Simulation summary

Crystal, System, Functional, Remark, Stable charge with the Fermi level at the VBM of Si [e], Stable charge with the Fermi level at the CBM of Si [e]
a Si dangling bond (backed by three O) near the interface of SiO2 on Si(111) (model 2), 1.2 Å into the amorphous SiO2 from interface 1, HISS, one site in one model; shallow levels aren't counted, 1, 0.00